Calculated properties

Formula; Symmetry; Case; Theory; Remark; Result
amorphous oxide with a metal composition of In:Ga:Zn = 2:1:1; -; "Zn atom (bonded to 4 O; 2.65 Å from the defect) at an O vacancy holding one H (charge -1; as H on metal; the missing O was bonded to 1 Ga and 2 Zn; nearest metals Zn at 1.6 Å, Ga at 1.6 Å, Zn at 2.2 Å, Zn at 2.6 Å and In at 3.3 Å)"; r2SCAN; "not checked against measurements; a learned potential made the glass; the structure isn't a minimum in HSE06; it may ionize in a larger cell; metals trap two of the electrons, and in HSE06 such forms are almost never as stable as charge +1; without the cell's charged background, about 0.2 eV higher per unit of positive charge; with the core hole its sign may differ"; "initial-state Zn 1s core-level shift (CLS) from the mean Zn binding energy in the defect-free film -0.10 eV; Zn 1s binding energy shift in the initial-state approximation, relative to the same atom without the defect 0.20 eV"
monoclinic HfO2; P21/c; Al on Hf's site next to interstitial H, charge -1, spin 1/2, about C1 symmetry, nucleus: Hf with 7 O at 2.06 to 2.28 Å, 3.27 Å from the atom with the most spin; r2SCAN on HSE06 geometries; this charge is never the stable one; spin density integrated over the atom's Voronoi cell 0.095 electrons
Al at the Σ11 (332)[1-10] symmetric tilt grain boundary in bcc Mo; -; 1 solute atom per 0.93 nm²; RPBE; the same calculation in r2SCAN missed its lab check; solute segregation energy to the lowest-energy site from a substitutional site in bulk Mo (negative if bound) -0.12 eV
SiCl3* dissociation to SiCl2* + Cl* at the (0001) surface of ruthenium; -; -; RPBE//rev-vdW-DF2; not checked against measurements; energy of reaction with all species adsorbed separately -0.76 eV
α-Al2O3; R-3c; Ir on Al's site, net spin 1 μB at charge +1 and 0 μB at charge 0; r2SCAN; such barriers missed their lab check, and real ones can be far lower; "Eb,p (classical, CC diagram, q = 0 before capture) 0.19 eV; Marcus-theory energy barrier to hole capture, initial charge 0 0.18 eV"
gaseous CH2I; -; name: iodomethyl radical; ωB97M-V without VV10//ωB97X-D3(BJ); -; permanent dipole moment (PDM) 0.70 D
gas-phase dissociative electron attachment e⁻ + Co(CO)2(NO)(OH2) → Co(CO)2(OH2)⁻ (as loosely held pieces) + NO; -; -; ωB97M-V//ωB97X-D3(BJ); "not checked against measurements; spin-contaminated; a ground state's spin is unsure"; Eth (thermochemical, 0 K) 0.95 eV
wurtzite AlN co-doped with Mg (4.17% of cation sites) and Ti (4.17% of cation sites); -; zero pressure, single Al44Mg2Ti2N48 SQS realization, lowest switching path found with all atoms free to move independently, 48 f.u.; r2SCAN+rVV10; -; "V‡ per cation site 21.45 Å3; c/a at the transition state 1.608; calculated Eg (at the transition state) 3.04 eV"
BN; F-43m; interstitial O, charge +1, 1 unpaired electron, no free-carrier scattering, 1e20 defects/cm³; HSE06 (partly with r2SCAN force constants) + T-matrix and Boltzmann transport; "the same calculation in r2SCAN missed its lab check on dopants that give free carriers; the defect's scattering is probably a little low; leaves out scattering by the defect's spin or reorientation; from a small supercell, whose images affect the defect strongly"; LTC at 300 K with the defect modelled as massless and altering only the interatomic force constants 556 W/(m K)
tetragonal rutile SnO2; -; Mg(Sn); r2SCAN; the spin is unsure; "N_unpaired (q = +1) 1; N_unpaired (q = 0) 0.0; N_unpaired (q = -1) 1; N_unpaired (q = -2) 0.0"
Sn4Rh; I4_1/acd; crystal structure from r2SCAN; r2SCAN; -; "G/A (ballistic) across (001) 0.284 ×10¹⁵ S/m²; G/A (ballistic) across (100) 0.335 ×10¹⁵ S/m²; G/A (ballistic) across (110) 0.352 ×10¹⁵ S/m²; G/A (ballistic) across (101) 0.341 ×10¹⁵ S/m²; G/A (ballistic) across (111) 0.353 ×10¹⁵ S/m²"
amorphous oxide with a metal composition of In:Ga:Zn = 3:2:1; -; "O atom (neighbours Ga at 1.80 Å (which has 4 O), In at 2.13 Å (6 O), In at 2.23 Å (5 O), Zn at 2.36 Å (4 O); 2.6 Å from the defect) at an O vacancy holding two H (charge 0; as two H on metals; the missing O was bonded to 2 In and 1 Zn; nearest metals In at 2.0 Å, Zn at 2.3 Å, In at 2.4 Å, Ga at 2.8 Å and Ga at 3.4 Å)"; r2SCAN ΔSCF; "not checked against measurements; a learned potential made the glass"; O 1s binding energy relative to the average for oxygen in the defect-free film 0.06 eV
β-Si3N4(0001) with 6.0 OH and 6.0 NH per nm²; -; reaction O-H* + SiMe3(NMe2) → O-SiMe3* + HNMe2 (SiMe3(NMe2) = (dimethylamino)trimethylsilane), 1.50 nm² cell, gas at 10 Pa; transition-state theory on optB88-vdW//r2SCAN+rVV10; "not checked against measurements; the slab has a lower form"; "Arrhenius-form activation energy for release of the gaseous product from the surface at 250 °C 0.44 eV; log10 k in s⁻¹ for the product desorption step at 250 °C 12.1"
InGaZnO4 (amorphous, bare surface); -; "C atom (in C4H10Ga; bonded to 3 H and C; one of 2 alike) of reacted GaEt3 (split into C4H10Ga (on O) and C2H5 (on Ga)), adsorbed at a surface density of 0.86 × 10¹⁴ per cm²"; r2SCAN on r2SCAN+rVV10 geometries; "one small patch, and a learned potential made the glass; other products may be lower"; "Bader atomic charge q(C) in the electronic ground state -0.01 e; Bader atomic charge q(C) in the core-hole final state, hole charge counted -1.09 e; adsorbate Bader electron gain in the core-hole state (overstates charge transfer) 0.16; initial-state ΔBE(C 1s) range across like atoms (max − min) 0.19 eV"
second TS in the Si-O bond-breaking reaction of the SiO2 model cluster Si(OH)F2-OSiH3 with HF2⁻(aq); -; "1 further explicit water, etchant at 1 mol/L, associative path; at this point: Si-O breaks and H transfer"; ωB97M-V/SMD//B3LYP-D4; -; "Wiberg bond index (WBI) for the Si-O bond to the departing group 0.24; intrinsic atomic orbital (IAO) charge on the Si center 2.05 e; IAO charge q(O) of the leaving atom -0.89 e"
amorphous Ga-Zn oxide (Ga:Zn = 1:2); -; "Zn atom (bonded to 4 O; 3.34 Å from the defect) at an O vacancy (charge +2; the missing O was bonded to 4 Zn; nearest metals Zn at 2.1 Å, Zn at 2.4 Å, Zn at 2.5 Å, Zn at 2.9 Å and Ga at 3.0 Å)"; r2SCAN; "such values missed their lab check; a learned potential made the glass; includes a lasting rearrangement of the glass"; "QCC C_Q for Zn-67 17.8 MHz; asymmetry parameter η of the electric field gradient tensor 0.72"
amorphous In-Ga-Zn oxide (In:Ga:Zn = 3:1:2); -; "In atom (bonded to 4 O; to 5 O without the defect; 2.46 Å from the defect) at an O vacancy holding one H (charge -1; as H on metal; the missing O was bonded to 3 In and 1 Zn; nearest metals In at 1.7 Å, In at 2.1 Å, In at 2.5 Å, In at 2.7 Å and Zn at 3.7 Å)"; r2SCAN; "not checked against measurements; a learned potential made the glass; it may ionize in a larger cell; metals trap two of the electrons, and in HSE06 such forms are almost never as stable as charge +1; without the cell's charged background, about 0.2 eV higher per unit of positive charge; with the core hole its sign may differ"; "initial-state In 1s core-level shift (CLS) from the mean In binding energy in the defect-free film -0.05 eV; In 1s binding energy shift in the initial-state approximation, relative to the same atom without the defect 0.05 eV"
Ta in place of one W atom 2.2 Å below the W(110) surface; -; -; rev-vdW-DF2; this method missed its lab check on pure metals; "E_sub (Ta replacing W, solid Ta and W as references) -0.48 eV; segregation energy relative to the equivalent site 4.4 Å below the surface (negative if this site is favored) 0.02 eV"
zinc blende AlN with Zn on 16.7% of the cation sites and Si on 16.7% of the cation sites; -; stress-free, one quasi-random Al32Zn8Si8N48 cell; r2SCAN+rVV10; not checked against measurements; total energy difference with respect to the wurtzite phase -0.7 meV per formula unit
crystalline InP (F-43m) containing 6.25 Be_In impurities per hundred In sites (1.2×10²¹ cm⁻³); -; non-SOC calculation, ordered array of charge-neutral dopants, undoped r2SCAN+rVV10 cell parameters; LAK on r2SCAN geometries; not checked against measurements; "band velocity renormalization v/v_undoped at the Fermi surface (corrected for Brillouin-zone folding) 0.97; unfolded spectral weight at the Fermi level 96 %; Be-projected weight of the band at EF 0.9 %; replaced-atom character of the undoped band at the Fermi surface 1.7 %"
solution equilibrium [WO4]^2- + C2H2O4 <=> [WO2(C2O4)(OH)2]^2- with water as the solvent; -; ligand, in any protonation state: oxalate; LC-ωPBE-D3(BJ)/SMD//B3LYP-D4 with no outer waters; not checked against measurements, and ωB97M-V/SMD's mean absolute error on binding constants is 8.1 log units; log10(Keq) at T = 25 °C 16.1
dangling bond of C3≡Si• type near the SiO2 interface with both polar faces of 4H-SiC (model 3); -; interface 1 (SiO2 on the silicon face, (0001), of 4H-SiC), 0.7 Å into the 4H-SiC; TASK; "one site in one model; shallow levels aren't counted"; "stable charge state at the VBM of 4H-SiC 1 e; stable charge state at the CBM of 4H-SiC -1 e"
non-crystalline In-Zn oxide of metal composition In:Zn = 2:1; -; "O atom (bonded to 3 In; 3.71 Å from the defect) at interstitial H (charge +1; as a hydroxyl; nearest metals In at 2.6 Å, Zn at 2.6 Å, In at 2.7 Å, In at 3.1 Å and In at 3.2 Å)"; r2SCAN; "such values missed their lab check; a learned potential made the glass; includes a lasting rearrangement of the glass"; "oxygen-17 quadrupolar coupling C_Q 4.82 MHz; asymmetry parameter η of the electric field gradient tensor 0.46"
gas-phase dissociation Ge(OEt)2 → Ge(OEt) + OEt; -; -; B2GP-PLYP-D3(BJ)//ωB97X-D3(BJ); "not checked against measurements; a structure keeps a stray imaginary mode"; bond strength (BDE, 0 K) 3.99 eV